{"formula": "Y3RhSn2", "sg": "Pnma, No. 62", "xc": "r2SCAN meta-GGA", "E_form [eV/atom]": -0.91}
{"formula": "CaCu3Pt4O12", "sg": "Im-3, No. 204", "xc": "r2SCAN+U", "E_form [eV/atom]": -1.01}